DFT results

| Compound | System | Functional | Remark | Result |
|---|---|---|---|---|
| bare molybdenum(110) | MoF6 adsorbed on a full inhibitor layer of aniline (bound by aniline → C6H6N* + ½ H2; 2.6 per nm²), supercell area of 1.54 nm² | r²SCAN+rVV10 | the adsorbed precursor is ionized, so this holds only at about one per cell | nearest-neighbor distance from the molecule's F to inhibitor H 1.75 Å; z(Mo, precursor) − z(top heavy atom, undisturbed layer) 3.1 Å; Bader charge of the adsorbate -0.95 e |
| bare W(110) | WF6 adsorbed on a full inhibitor layer of butanethiol (bound by BuSH → C4H9S* + ½ H2; 6.1 per nm²), 1.48 nm² cell | r²SCAN+rVV10 | the adsorbed precursor is ionized, so this holds only at about one per cell | nearest-neighbor distance from the molecule's F to inhibitor H 2.41 Å; z(W, precursor) − z(top heavy atom, undisturbed layer) 3.0 Å; Bader charge of the adsorbate -0.51 e |